Calculated properties

RPBE-D3//r2SCAN+rVV10 predicts that Ru(EtCp)2 adsorbed on bare anatase TiO2(101) (undissociated, 0.52 molecules/nm²) (remark: not checked against measurements; the gap nearly closes, so it's sensitive to the cell and method) has an Ead (negative values indicate attraction to the surface) of -1.03 eV. r2SCAN+rVV10//rev-vdW-DF2 predicts that H2O(ads) on N(CH3)2-precovered Mo(110) with a N(CH3)2 areal density of 4.5 × 10^14 cm⁻² (supercell area of 1.12 nm²) (remark: the same calculation in rev-vdW-DF2 missed its lab check on clean surfaces) has an adsorption energy, with more negative values meaning stronger binding of -0.34 eV. optB88-vdW//rev-vdW-DF2 predicts that atomic I adsorbed on Ru(0001) precovered with 1.3 dmbd per nm² (1.59 nm² cell, dmbd: 2,3-dimethylbutadiene) (remark: the same calculation in rev-vdW-DF2 missed its lab check on clean surfaces) has an adsorption energy, with more negative values meaning stronger binding of -3.51 eV. RPBE//rev-vdW-DF2 gives the MoO2Br–MoSi2(110) adsorption system (tetragonal substrate, molybdenum/silicon surface termination) (remark: the same calculation in rev-vdW-DF2 missed its lab check) an adsorption energy, with more negative values meaning stronger binding of -3.11 eV and a ΔEf [Mo(s), HBr(g), H2O(g), H2(g) reference] of -1.88 eV. ωB97M-V//r2SCAN+rVV10 predicts that SiMe3(NHSiMe3) adsorbed on Si(100)-(2×1), with one F on each dimer atom (undissociated, 0.85 molecules/nm²) (remark: not checked against measurements) has an Ead (negative values indicate attraction to the surface) of -0.50 eV. r2SCAN+rVV10//rev-vdW-DF2 gives SiH3N(CH3)2 adsorbed on the CO-precovered Si-terminated CoSi2(111) surface (3.6 CO/nm²) (supercell area of 1.12 nm²) (remark: the same calculation in rev-vdW-DF2 missed its lab check on clean surfaces) an adsorption energy, with more negative values meaning stronger binding of -1.07 eV and a change in adsorbate binding energy from the clean surface (positive = weakened, negative = strengthened) of 0.07 eV. optB88-vdW//rev-vdW-DF2 gives Cl* on Al/Ni-terminated NiAl(110) with 5.3 C2H5* per nm² (supercell area of 0.94 nm²) (remark: the same calculation in rev-vdW-DF2 missed its lab check on clean surfaces; the layer rearranges into a lower form than its reference) an adsorption energy, with more negative values meaning stronger binding of -3.39 eV and a change in adsorbate binding energy from the clean surface (positive = weakened, negative = strengthened) of -0.10 eV. RPBE//rev-vdW-DF2 gives Rh(acac)3 adsorbed on Rh(211) precovered with 5.6 CO per nm² (1.78 nm² cell, acac: acetylacetonate) (remark: the same calculation in rev-vdW-DF2 missed its lab check on clean surfaces) an adsorption energy, with more negative values meaning stronger binding of 1.91 eV and a change in adsorbate binding energy from the clean surface (positive = weakened, negative = strengthened) of 1.88 eV.